Simulation summary

LAK on r2SCAN geometries gives an In atom (bonded to 6 O at 2.02 to 2.57 Å) in InGaZnO<sub>4</sub> (amorphous, low density, 4.75 g/cm³) (quenched sample no. 3, free of defects) (remark: such values missed their lab check, which had only other elements; a learned potential made the glass) a ¹¹⁵In NMR quadrupolar coupling parameter C_Q of -227 MHz.